## SSe5Ta3, 2D slab
DFT-PBE results
mean NN distance: 2.552 Å
distance between the outermost atomic planes: 3.419 Å
lattice parameter a: 5.970 Å
average bond length from S to its 3 closest atoms: 2.471 Å
average bond length from Se to its 3 closest atoms: 2.616 Å

## silver subfluoride (Ag2F) (P-3m1), (11-20) facet, 7.6 Å thick layer
DFT-PBE results
mean NN distance: 2.457 Å
film thickness (nucleus to nucleus): 6.224 Å
shortest interatomic distance: 2.441 Å

## W2GeSi3, (010) film, about 12 Å thick ({110} on the underlying tetragonal axes), with Pd for the outermost Ge
DFT-PBE results
mean NN distance: 2.567 Å
distance between the outermost atomic planes: 9.969 Å
substituent–host NN distance in the slab: 2.602 Å

## L12 MnNi3 (Pm-3m), (111) facet, 8.1 Å thick layer
DFT-PBEsol results
mean NN distance: 2.446 Å
film thickness (nucleus to nucleus): 6.201 Å
shortest interatomic distance: 2.440 Å

## LaOS (Cmce), (110) facet, 10.9 Å thick layer
DFT-PBE results
mean NN distance: 2.231 Å
film thickness (nucleus to nucleus): 9.952 Å
shortest interatomic distance: 2.115 Å

## Ni2GaSb (Pmn21), (100) surface, 3.7 Å film
DFT-PBEsol results
mean NN distance: 2.392 Å
film thickness (nucleus to nucleus): 2.970 Å
shortest interatomic distance: 2.359 Å

## indium gallium aluminum arsenide (InGaAlAs3) (P3m1), (11-20) facet, 8.2 Å thick layer
DFT-PBEsol results
mean NN distance: 2.475 Å
film thickness (nucleus to nucleus): 7.080 Å
shortest interatomic distance: 2.437 Å

## In4GaAs5 (Imm2), (100) surface, 6.5 Å film
DFT-PBE results
mean NN distance: 2.599 Å
film thickness (nucleus to nucleus): 4.902 Å
shortest interatomic distance: 2.461 Å